Calculated properties

With PBE0-D3(BJ), we obtain for the gas-phase reaction MnCp2 → MnCp + Cp (remark: a ground state's spin is unsure) a shortest Mn-C distance to the leaving ligand in the reactant of 2.363 Å, a longest Mn-C distance to the leaving ligand in the reactant of 2.416 Å, a total Wiberg-Mayer bond order to the leaving ligand of 0.63, a Bader charge on the leaving ligand in the reactant of -0.64 e and an electronic dissociation energy to unrelaxed fragments of 312 kJ/mol.